First-principles data

HfTiSnS6 (R3, No. 146)
functional: r2SCAN+D3(BJ)
hole effective mass m_h* harmonically averaged over directions: 0.767 m₀

Tl3NbO4 (Imm2, No. 44)
functional: optB88-vdW
hole effective mass m_h* harmonically averaged over directions: 1.006 m₀

Sr2ScAgO4 (P4/mmm, No. 123)
functional: TASK
hole effective mass m_h* harmonically averaged over directions: 0.971 m₀

NaNCO (R3m, No. 160), under 5 GPa pressure
functional: r2SCAN+rVV10
hole effective mass m_h* harmonically averaged over directions: 1.909 m₀

SrSn2Te3 (P-3m1, No. 164)
functional: r2SCAN meta-GGA
hole effective mass m_h* harmonically averaged over directions: 0.173 m₀

In2AlGaSe6 (P1, No. 1)
functional: vdW-DF2
remark: doubtful
hole effective mass m_h* harmonically averaged over directions: 2.615 m₀

CsNbI6 (R-3m, No. 166)
functional: r2SCAN meta-GGA
hole effective mass m_h* harmonically averaged over directions: 1.545 m₀

K2Al2Po3Te (Fmm2, No. 42)
functional: DFT-LDA
hole effective mass m_h* harmonically averaged over directions: 0.470 m₀
Hill-averaged shear modulus G_H: 14.90 GPa
aggregate Young's modulus Y (VRH): 37.00 GPa
highest phonon frequency at q = 0 for the cell used in the calculation: 314.7 cm⁻¹
Poisson's ratio (Voigt–Reuss–Hill average): 0.241
v_L (polycrystal): 2.744 km s⁻¹

Ga2AlP2As (I-4m2, No. 119)
functional: SCAN
hole effective mass m_h* harmonically averaged over directions: 0.242 m₀

La2TeSeHF (Imm2, No. 44)
functional: DFT (PBEsol)
remark: doubtful
hole effective mass m_h* harmonically averaged over directions: 0.748 m₀

Sr4GeSn (R-3m, No. 166)
functional: DFT-LDA
remark: doubtful: the gap is so narrow that the bands may be inverted
hole effective mass m_h* harmonically averaged over directions: 0.449 m₀

Zn3HgSSe2Te (Pmm2, No. 25)
functional: HSE06 hybrid DFT
remark: doubtful
hole effective mass m_h* harmonically averaged over directions: 0.255 m₀

Ba2AuP (Fm-3m)
functional: DFT (PBEsol)
hole effective mass m_h* harmonically averaged over directions: 0.214 m₀
Hill-averaged shear modulus G_H: 25.10 GPa
aggregate Young's modulus Y (VRH): 63.27 GPa
single-crystal elastic constant C11: 84.19 GPa
single-crystal elastic constant C12: 23.87 GPa

Y2In2SeS5 (Cm, No. 8)
functional: r2SCAN+D3(BJ)-ATM
hole effective mass m_h* harmonically averaged over directions: 0.833 m₀
mixing enthalpy with respect to P3m1 YInSe3 and P3m1 YInS3: 15.67 meV atom⁻¹

Ag2GaAlS4 (I-4, No. 82)
functional: PBEsol+D3
hole effective mass m_h* harmonically averaged over directions: 0.546 m₀

AgZnInSeS2 (P1, No. 1)
functional: r2SCAN meta-GGA
remark: doubtful
hole effective mass m_h* harmonically averaged over directions: 1.002 m₀